* orthorhombic HgBaGeSe4 in Ama2: AMSET (r2SCAN's bands fitted to HSE06's, with spin-orbit coupling) AMSET carrier mobility at a p-type doping level of 10¹⁹ cm⁻³ and T = 300 K 22 cm²/(V s)